DFT results

According to optB86b-vdW, the orthorhombic RuSn4 (010) surface (Ccce) (film 11.8 angstroms in thickness) (remark: doubtful: it includes the strain energy of another functional's geometry) has an E_surf of 0.69 J/m2. At the HSE12 level, the (11-20) surface of HgSnS (P3m1) (5.9 Å film) (remark: doubtful: it includes the strain energy of another functional's geometry) shows an E_surf of 0.04 J/m2.